Computed values

Compound	Case	Theory	Remark	Result
RhCl(PF3)2* → Rh(PF3)2* + Cl* on Rh(211) already carrying 7.9 × 10¹⁴ O adatoms/cm²	slab cell with a surface area of 1.78 nm²	harmonic transition-state theory on r²SCAN+rVV10//rev-vdW-DF2	the same calculation in rev-vdW-DF2 missed its lab check on clean surfaces' barriers; the barrier may be far too high, as the path may not begin at the reactant's lowest pose; the saddle has no imaginary mode on a rigid slab; the layer rearranges into a higher form than its reference, and a lower one may exist; the slab's lower magnetic state isn't used; may be too fast, as any rise to the separated fragments isn't counted	log10(s<sub>r</sub>) at 300 °C, with s<sub>r</sub> the reactive sticking coefficient without blocking by the layer 0.0
dissociation of adsorbed HCOOH into adsorbed COOH and H on CH<sub>2</sub>CHCH<sub>2</sub>-precovered Ir(211) (1.8 CH<sub>2</sub>CHCH<sub>2</sub> per nm²)	1.09 nm² of surface per periodic cell	harmonic transition-state theory on r²SCAN+rVV10//rev-vdW-DF2	the same calculation in rev-vdW-DF2 missed its lab check on clean surfaces' barriers; any barrier to entering the layer is left out	log10(s<sub>r</sub>) at 300 °C, with s<sub>r</sub> the reactive sticking coefficient without blocking by the layer 0.0
reaction Ru(PhEt)(chd)* → Ru(cyclo[CH2CHCHCHCHCH])(PhEt)* + H* on Ru(10-15) precovered with 5.9 NH per nm²	1.69 nm² cell, PhEt: ethylbenzene, chd: 1,3-cyclohexadiene	harmonic transition-state theory on rev-vdW-DF2	this method missed its lab check on clean surfaces' barriers; the barrier may be far too high, as the path may not begin at the reactant's lowest pose; the layer rearranges into a higher form than its reference, and a lower one may exist; the search may have missed a lower arrangement of the layer; the barrier may be too low, as DFT didn't follow the whole path; may be too fast, as any rise to the separated fragments isn't counted	log10(s<sub>r</sub>) at 300 °C, with s<sub>r</sub> the reactive sticking coefficient without blocking by the layer 0.0
CH<sub>3</sub>OH* dissociation into CH<sub>3</sub>* and OH* on Mo(321) with 1.2 preadsorbed C<sub>6</sub>H<sub>6</sub> per nm²	1.67 nm² of surface per periodic cell	harmonic transition-state theory on rev-vdW-DF2	this method missed its lab check on clean surfaces' barriers; any barrier to entering the layer is left out	log10(s<sub>r</sub>) at 300 °C, with s<sub>r</sub> the reactive sticking coefficient without blocking by the layer -0.4
reaction Ru(chd)(CO)3* → Ru(cyclo[CH2CHCHCHCHCH])(CO)3* + H* on Al-terminated RuAl(100) precovered with 22.3 Ru per nm²	1.61 nm² cell, chd: 1,3-cyclohexadiene	harmonic transition-state theory on rev-vdW-DF2	this method missed its lab check on clean surfaces' barriers; the program warned about an electronic state; the layer rearranges into a higher form than its reference, and a lower one may exist; the search may have missed a lower arrangement of the layer; may be too fast, as any rise to the separated fragments isn't counted; further bonds break past the saddle	log10 of the reaction probability per gas-surface collision at 300 °C 0.0
reaction Co(iPr-amd)2* → Co(CH3CH(CH2)NC(CH3)NCH(CH3)CH3)(iPr-amd)* + H* on Co/Si-terminated CoSi(100) precovered with 5.1 Cl per nm²	1.56 nm² cell, iPr-amd: N,N'-diisopropylacetamidinate	harmonic transition-state theory on rev-vdW-DF2	this method missed its lab check on clean surfaces' barriers; the surface itself rearranges; the layer rearranges into a higher form than its reference, and a lower one may exist; may be too fast, as any rise to the separated fragments isn't counted	log10(s<sub>r</sub>) at 300 °C, with s<sub>r</sub> the reactive sticking coefficient without blocking by the layer -8.8
the reaction WOCl4* → WCl4* + O* on Si-terminated tetragonal WSi2(112) precovered with 6.4 Cl per nm²	1.24 nm² cell	harmonic transition-state theory on RPBE//rev-vdW-DF2	the layer has a lower arrangement that the search missed; the saddle has no imaginary mode on a rigid slab; the surface itself rearranges; the layer rearranges into a higher form than its reference, and a lower one may exist; may include a further rebuilding of the surface; DFT didn't follow the whole path; the saddle is mainly another motion than the bond's breaking; may be too fast, as any rise to the separated fragments isn't counted	log10(s<sub>r</sub>) at 300 °C, with s<sub>r</sub> the reactive sticking coefficient without blocking by the layer -36.2
the reaction SiH3N(CH3)2* → N(CH3)2* + SiH3* on Si-terminated PtSi(011) (axes b < a < c) precovered with 3.8 N(CH3)2 per nm²	1.58 nm² cell	harmonic transition-state theory on optB88-vdW//rev-vdW-DF2	the same calculation in rev-vdW-DF2 missed its lab check on clean surfaces' barriers; any barrier to entering the layer is left out; may be too fast, as any rise to the separated fragments isn't counted	log10(s<sub>r</sub>) at 300 °C, with s<sub>r</sub> the reactive sticking coefficient without blocking by the layer -6.8
the reaction SiCl4* → SiCl3* + Cl* on Si-terminated CoSi2(111) precovered with 3.4 (Cp) per nm²	1.49 nm² cell	harmonic transition-state theory on RPBE//rev-vdW-DF2	the barrier may be too high, as the path starts above the reactants' lowest state; the surface itself rearranges; the layer rearranges into a higher form than its reference, and a lower one may exist; the search may have missed a lower arrangement of the layer; the barrier may be too low, as DFT didn't follow the whole path; may be too fast, as any rise to the separated fragments isn't counted	log10(s<sub>r</sub>) at 300 °C, with s<sub>r</sub> the reactive sticking coefficient without blocking by the layer -22.9
reaction Ni(Me-amd)2* → Ni(CH3NC(CH3)NCH2)(Me-amd)* + H* on Ni/Si-terminated NiSi(111) precovered with 2.6 N(CH3)2 per nm²	1.54 nm² cell, Me-amd: N,N'-dimethylacetamidinate	harmonic transition-state theory on rev-vdW-DF2	this method missed its lab check on clean surfaces' barriers; the surface itself rearranges; the layer rearranges into a higher form than its reference, and a lower one may exist; only an estimate, as no saddle converged; may be too fast, as any rise to the separated fragments isn't counted	log10(s<sub>r</sub>) at 300 °C, with s<sub>r</sub> the reactive sticking coefficient without blocking by the layer 0.0
O loss from MoO<sub>2</sub>Br<sub>2</sub>* to form MoOBr<sub>2</sub>* and O* on the Si-terminated (112) facet of tetragonal-phase MoSi<sub>2</sub> already carrying 16.9 Si adatoms per nm²	1.24 nm² of surface per periodic cell	harmonic transition-state theory on RPBE//rev-vdW-DF2	the layer has a lower arrangement that the search missed; the barrier may be too high, as the path starts above the reactants' lowest state; the surface itself rearranges; counts from the reactant's rearranged layer; the top may be too high, as its layer is in a higher form than the reactant's; may be too fast, as any rise to the separated fragments isn't counted	log10 of the reaction probability per gas-surface collision at 300 °C -1.9
H<sub>2</sub>* → 2 H* on silicon-terminated TaSi<sub>2</sub>(10-12) precovered with 9.2 chlorine atoms per square nanometre	1.53 nm² of surface per periodic cell	harmonic transition-state theory on optB88-vdW//rev-vdW-DF2	the same calculation in rev-vdW-DF2 missed its lab check on clean surfaces' barriers; the layer has a lower arrangement that the search missed; the surface itself rearranges; counts from the reactant's rearranged layer; the top may be too high, as its layer is in a higher form than the reactant's; may include a further rebuilding of the surface; the layer is metastable; getting through the layer probably has a higher barrier	log10(s<sub>r</sub>) at 300 °C, with s<sub>r</sub> the reactive sticking coefficient without blocking by the layer -6.8